{"compound": "cubic AcAl2LaO6", "space_group": "Fm-3m", "method": "DFT (r2SCAN)", "net moment [μB/atom]": 0.00}
{"compound": "monoclinic ordered In0.75GaAl0.25Se3S2", "space_group": "P2", "method": "r2SCAN+rVV10", "net moment [μB/atom]": 0.00}